DFT results

In$_{2}$Al$_{3}$PAs$_{4}$ in P1 was studied in HSE, where its computed largest energy gap near the Fermi level equals 1.898 eV and its computed energy of the lowest unoccupied state relative to the highest occupied state equals 1.898 eV.

Within GGA-PBEsol, a tantalum-on-zirconium substitution in ZrPt$_{2}$Se$_{4}$Te$_{2}$ in P3m1 (1 in 4) is found to have a D(E) averaged from about 0.4 eV below to about 0.4 eV above E$_{F}$ of 0.345 states/eV per atom.

Within vdW-DF3-opt1, PdNiSn$_{2}$ (11$\bar{2}$0) in P$\bar{3}$m1 (8.0 Å film) (remark: doubtful: it includes the strain energy of another functional's geometry) is found to have a γ$_{surf}$ of 1.33 J/m^2.

Within HSE, CoAu$_{2}$AgIn in P3m1 is found to have a magnetic moment of 0.41 μB/atom.

Within GGA-PBEsol, a neutral barium interstitial in Ba$_{2}$BiNbO$_{6}$ in R3 (30-atom cell, from the pure elements) is found to have an E$_{f}$ of 1.62 eV.

WRh (100) in Pmma (13.2 Å film) was studied in r²SCAN, where its mean distance to the closest neighbouring atom equals 2.639 Å, its film thickness t from the outermost nuclear positions equals 11.07 Å and its minimum interatomic distance equals 2.597 Å.

Ge$_{2}$Sb$_{2}$S$_{2}$Te$_{3}$ in Cm was studied in rev-vdW-DF2, where its mean atomic volume equals 27.6 Å³ per atom.

Within vdW-DF2, a gold-on-cobalt substitution (next to 6 Al and 6 Co) in TiCo$_{2}$Al$_{2}$ in R3m (1 in 14) is found to have a D(E) averaged from about 0.4 eV below to about 0.4 eV above E$_{F}$ of 0.951 states/eV per atom, a spin polarization near E$_{F}$ of -15.83 %, a total spin moment m$_{s}$ of the cell of 7.031 Bohr magnetons and a largest local magnetic moment (spin contribution) of 0.702 Bohr magnetons.

Within GGA-PBEsol, a rhodium-on-titanium substitution (3-fold site) in epsilon-TiO (1 in 18) is found to have a D(E) averaged from about 0.4 eV below to about 0.4 eV above E$_{F}$ of 0.267 states/eV per atom.

Within r²SCAN, Ca$_{2}$Pd$_{2}$Ag (100) in Immm (6.7 Å film) is found to have a γ$_{surf}$ of 1.04 J/m^2.

NbRhCuIn (110) in F$\bar{4}$3m (4.4 Å film) was studied in r2SCAN+rVV10, where its γ$_{surf}$ equals 1.91 J/m^2.

Within HISS, Ag$_{5}$Cu (110) in P4/mmm (8.1 Å film) (remark: doubtful) is found to have a D(E) averaged from about 0.2 eV below to about 0.2 eV above E$_{F}$ of 0.233 states/eV per atom.